DFT results

amorphous SiO2 film surface with an areal OH density of 4.1/nm², tetraisopropoxohafnium adsorbed on a full inhibitor layer of (dimethylamino)trimethylsilane (bound by SiMe3(NMe2) + H* → SiC3H9* + C2H7N; 2.8 per nm²), 1.45 nm² of surface per supercell
functional: transition-state theory on ωB97M-V//r²SCAN+rVV10
remark: not checked against measurements; one patch of a glass that a learned potential made; the slab has a lower form; with estimated vibrations
Arrhenius activation energy of molecular desorption (250 °C): 0.83 eV
log10 of the rate constant of molecular desorption in s⁻¹ (150 °C): 10.0
log10 of the rate constant of molecular desorption in s⁻¹ (250 °C): 11.9